Calculated properties

Within DFT (r2SCAN), PtZn4Ag4 [Cm] is found to have a ΔE$_f$ of -0.12 eV/atom.

orthorhombic Sn$_3$Cu$_7$Pd$_2$ [Imm2] was studied in BLYP (remark: doubtful: it includes the strain energy of another functional's geometry), where its ΔE$_f$ equals 0.12 eV/atom.

monoclinic ZnSeF [C2] was studied in r2SCAN+D3(BJ)-ATM (remark: doubtful: it includes the strain energy of another functional's geometry), where its ΔE$_f$ equals -1.43 eV/atom.

Within MACE-MPA-0 (machine-learned potential), rhombohedral AuNiPd$_2$ [R$\bar{3}$m] is found to have a ΔE$_f$ of 0.04 eV/atom.

tetragonal ZnAg$_2$Cl$_4$ [I$\bar{4}$] was studied in PBEsol+D3 (remark: doubtful: it includes the strain energy of another functional's geometry), where its ΔE$_f$ equals -0.75 eV/atom.

Within DFT-PBEsol, monoclinic Sn$_3$Rh$_4$Y$_2$Mg$_2$Si [Cm] is found to have a ΔE$_f$ of -0.74 eV/atom.

Within DFT-PBEsol, monoclinic Co$_2$Sc$_3$Si$_4$ [C2/m] is found to have a ΔE$_f$ of -0.87 eV/atom.

monoclinic PtSn$_2$S$_6$ [C2/m] was studied in rev-vdW-DF2, where its ΔE$_f$ equals -0.53 eV/atom.